First-principles data

gaseous ZnCl2(NHMe2), name: dichloro(dimethylamine)zinc; G0W0@ωB97X-D3(BJ)//ωB97X-D3(BJ) (remark: not checked against measurements); electron binding energy of occupied level 8, numbered downward from the highest with degenerate levels taken together 15.3 eV; electron binding energy of occupied level 9, numbered downward from the highest with degenerate levels taken together 16.5 eV; electron binding energy of occupied level 10, numbered downward from the highest with degenerate levels taken together 16.9 eV; electron binding energy of occupied level 11, numbered downward from the highest with degenerate levels taken together 17.3 eV; electron binding energy of occupied level 12, numbered downward from the highest with degenerate levels taken together 17.4 eV; electron binding energy of occupied level 13, numbered downward from the highest with degenerate levels taken together 17.7 eV
gaseous AlCl2(OEt), name: dichloro(ethoxo)aluminium; G0W0@ωB97X-D3(BJ)//ωB97X-D3(BJ) (remark: not checked against measurements); electron binding energy of occupied level 8, numbered downward from the highest with degenerate levels taken together 15.2 eV; electron binding energy of occupied level 9, numbered downward from the highest with degenerate levels taken together 16.4 eV; electron binding energy of occupied level 10, numbered downward from the highest with degenerate levels taken together 17.0 eV; electron binding energy of occupied level 11, numbered downward from the highest with degenerate levels taken together 20.9 eV; electron binding energy of occupied level 12, numbered downward from the highest with degenerate levels taken together 24.4 eV; electron binding energy of occupied level 13, numbered downward from the highest with degenerate levels taken together 25.3 eV
gaseous GaMe2(OSiMe3), name: dimethyl(trimethylsiloxo)gallium; G0W0@ωB97X-D3(BJ)//ωB97X-D3(BJ) (remark: not checked against measurements); electron binding energy of occupied level 8, numbered downward from the highest with degenerate levels taken together 13.8 eV; electron binding energy of occupied level 9, numbered downward from the highest with degenerate levels taken together 14.1 eV; electron binding energy of occupied level 10, numbered downward from the highest with degenerate levels taken together 14.5 eV; electron binding energy of occupied level 11, numbered downward from the highest with degenerate levels taken together 16.2 eV; electron binding energy of occupied level 12, numbered downward from the highest with degenerate levels taken together 21.8 eV; electron binding energy of occupied level 13, numbered downward from the highest with degenerate levels taken together 22.0 eV
gaseous SnH3(NEt2), name: (diethylamido)trihydridotin; G0W0@ωB97X-D3(BJ)//ωB97X-D3(BJ) (remark: not checked against measurements); electron binding energy of occupied level 8, numbered downward from the highest with degenerate levels taken together 13.6 eV; electron binding energy of occupied level 9, numbered downward from the highest with degenerate levels taken together 14.3 eV; electron binding energy of occupied level 10, numbered downward from the highest with degenerate levels taken together 15.5 eV; electron binding energy of occupied level 11, numbered downward from the highest with degenerate levels taken together 15.9 eV; electron binding energy of occupied level 12, numbered downward from the highest with degenerate levels taken together 16.9 eV; electron binding energy of occupied level 13, numbered downward from the highest with degenerate levels taken together 19.3 eV
gaseous AlH2(vinyl), name: dihydrido(vinyl)aluminium; G0W0@ωB97X-D3(BJ)//ωB97X-D3(BJ) (remark: not checked against measurements); electron binding energy of occupied level 8, numbered downward from the highest with degenerate levels taken together 24.2 eV